At the DFT-r2SCAN level, hexagonal Cs3Nb4S8 in No. 174 shows a net magnetic moment μ of 0.0 μ_B/atom. According to DFT-r2SCAN, tetragonal aluminum orthovanadate (AlVO4) in No. 82 has a ΔEf of -2.8 eV atom⁻¹. According to DFT-r2SCAN, trigonal La2GdNi6 in No. 164 has a volumetric mass density of 9.13 g cm⁻³, a signed distance to the hull of all other phases (positive above) of 16 meV per atom, an atomization energy per atom of 4.70 eV atom⁻¹ and an electronic DOS g(EF) of 0.47 per eV per atom. At the rev-vdW-DF2 level, cubic Rb4IBr3 in No. 221 shows a net magnetic moment μ of 0.0 μ_B/atom. At the DFT-r2SCAN level, CdAlBiTe in R3m shows a ΔEf of -0.3 eV atom⁻¹. At the DFT-r2SCAN level, cubic MgCdSn in No. 216 shows a volumetric mass density of 5.61 g cm⁻³, a signed distance to the hull of all other phases (positive above) of 84 meV per atom, an atomization energy per atom of 2.06 eV atom⁻¹ and an electronic DOS g(EF) of 0.22 per eV per atom. At the DFT-r2SCAN level, monoclinic barium thiocyanate (Ba(SCN)2) in No. 15 shows a net magnetic moment μ of 0.0 μ_B/atom. According to DFT-r2SCAN, orthorhombic ThRe2C3 in No. 65 has a net magnetic moment μ of 0.0 μ_B/atom. According to DFT-r2SCAN, tetragonal KNaLi2O2 in No. 129 has a ΔEf of -1.6 eV atom⁻¹. At the DFT-PBE level, tetragonal Hf2Ir2Zn in No. 127 shows a V/N of 18 Å³/atom. According to the RPA on formation and cohesion (on PBEsol's orbitals), tetragonal YNi2Si2 in No. 139 has a compound formation energy from RPA total energies of -0.82 eV atom⁻¹. According to PBEsol+DMFT at 600 K with a fixed double counting, paramagnetic, cubic Ti3SbN in No. 221 (double counting: fixed, kelvin: 600) has a paramagnetic DMFT band gap of 0.0 eV, an effective mass enhancement from dynamical mean-field theory of 1.5, a linear specific-heat coefficient γ (DMFT, per f.u.) of 57.3 mJ/(mol K²), a largest screened local moment along one axis from paramagnetic DMFT of 0.5 Bohr magnetons and a largest instantaneous local magnetic moment along one axis from DMFT of 1.66 Bohr magnetons. According to r2SCAN, quasi-harmonic to first order, cubic NaLiF2 in No. 227 has an αV/3 at 300 K (r2SCAN) of 40.2 ppm/K, a r2SCAN-calculated mean Grüneisen constant at 300 K of 1.99 and a r2SCAN thermal pressure coefficient at 300 K of 7.01 MPa/K. At the r2SCAN+rVV10 level, orthorhombic LiEuCl3 in No. 63 (remark: the magnetic order is undecided) shows a net magnetic moment μ of 1.4 μ_B/atom. According to DFT-HSE06, rhombohedral PbMnF6 in No. 148 has a V/N of 17 Å³/atom. According to DFT-r2SCAN, monoclinic Fe4Cu2Be9Si3 in No. 5 has a maximum local magnetic moment of 0.54 Bohr magnetons and a volume magnetization μ0M of 0.00 T.